First-principles data

According to r²SCAN+rVV10, MgCp2 adsorbed on α-quartz SiO2(0001) with 9.7 geminal silanols per nm² (coverage 0.70 per nm², intact) has a closest nonbonded contact between adsorbate Mg and surface O of 3.26 Å and a maximum change in Mg–C bond length upon adsorption of 0.028 Å.